Crystal  Space group  System  Method  Remark  Activation energy for Al-vacancy-mediated diffusion at equilibrium under Au-rich conditions, referenced to the most stable site [eV]  Q (V_Al mechanism, equilibrium, Al-rich, from the most stable site) [eV]
intermetallic AuAl₂  Fm-3m  Ta dissolved, rich limits set by the pure elements or spontaneous vacancies, ignoring other compounds  r2SCAN  this method missed its lab check  2.43  3.16